ωB97X-D3(BJ) gives an intermediate of the gas-phase ligand exchange Cu(hfac)(cod) + AlH3 → CuH(cod) + AlH2(hfac) (singlet, with both the old and the new bonds; cod: 1,5-cyclooctadiene, hfac: hexafluoroacetylacetonate) an Al–O distance (bond formed in the reaction) of 1.85 Å and a Mayer bond order for the aluminum–oxygen bond established in the course of the reaction of 0.63.